DFT results

* thermal ALD of Ir on Ir(111) from Ir(C2H4)2(acac), then O2, then H2, doses: 10 Pa for 2 s then 100 Pa for 10 s then 100 Pa for 10 s, with 5 s purges, acac: acetylacetonate: a mean-field microkinetic model on r²SCAN+rVV10//rev-vdW-DF2 (worse than guessing on published processes) (remark: this model missed its lab check; the model has no sink for the precursor's carbon, so any that stays limits growth; no sign that the precursor is stable) highest temperature of the ALD window (scanned from 50 to 400 °C) 400 °C
* thermal ALD of Ru on Ru(0001) from Ru(MeCp)2, then O2, then CH3OH, doses: 10 Pa for 2 s then 100 Pa for 10 s then 100 Pa for 10 s, with 5 s purges: a mean-field microkinetic model on optB88-vdW//rev-vdW-DF2 (worse than guessing on published processes) (remark: this model missed its lab check; the model has no sink for the precursor's carbon, so any that stays limits growth; no sign that the precursor is stable) highest temperature of the ALD window (scanned from 50 to 400 °C) 400 °C
* plasma-free ALD of Rh metal on Rh(111) by successive pulses of RhH(CO)4, O2 and NH3, doses: 10 Pa for 2 s then 100 Pa for 10 s then 100 Pa for 10 s, with 5 s purges: a mean-field microkinetic model on optB88-vdW//rev-vdW-DF2 (worse than guessing on published processes) (remark: this model missed its lab check; the model has no sink for the precursor's carbon, so any that stays limits growth; no sign that the precursor is stable) highest temperature of the ALD window (scanned from 50 to 400 °C) 50 °C
* thermal ALD of Mo on Mo(110) from Mo(PhEt)2, then O3, then H2, doses: 10 Pa for 2 s then 100 Pa for 10 s then 100 Pa for 10 s, with 5 s purges, PhEt: ethylbenzene: a mean-field microkinetic model on r²SCAN+rVV10//rev-vdW-DF2 (worse than guessing on published processes) (remark: this model missed its lab check; the model has no sink for the precursor's carbon, so any that stays limits growth; no sign that the precursor is stable; saturation is unsure, as dense layers rebuild the surface) highest temperature of the ALD window (scanned from 50 to 400 °C) 400 °C